DFT results

Q: What does DFT-PBE give for a substitutional vanadium dopant in Nb in Im-3m, No. 229 (1 in 32)?
A: The substitution energy is 0.21 eV.